DFT results

At the DFT-r2SCAN level, monoclinic O11Sr4Zr4 (Pm, monoclinic) shows a mean on-site force constant Φii of Sr of 97 N/m, a mean on-site force constant Φii of Zr of 321 N/m and a mean on-site force constant Φii of O of 156 N/m.